DFT results

gaseous Pd(O2CH)⁺, singlet, cation of: (formato)palladium by PBE0-D3(BJ)//ωB97X-D3(BJ) → electronic energy of the triplet relative to the singlet 0.23 eV
InGaZnO$_4$ in a low-density amorphous state at 5.24 g/cm³, O atom (neighbours In at 2.09 Å (which has 4 O), In at 2.20 Å (6 O), In at 2.28 Å (5 O), In at 2.33 Å (6 O); 3.49 Å from the defect) at an O vacancy (charge +1; the missing O was bonded to 1 In, 1 Ga and 1 Zn; nearest metals Ga at 1.7 Å, In at 2.2 Å, Zn at 3.0 Å, Zn at 3.4 Å and Zn at 3.8 Å) by LAK on r2SCAN geometries (remark: not checked against measurements; a learned potential made the glass; this form is never the stable one in HSE06) → isotropic ¹⁷O hyperfine coupling -24.4 MHz, principal ¹⁷O hyperfine value (smallest in size) -13.7 MHz, principal ¹⁷O hyperfine value (middle in size) -13.9 MHz, principal ¹⁷O hyperfine value (largest in size) -45.6 MHz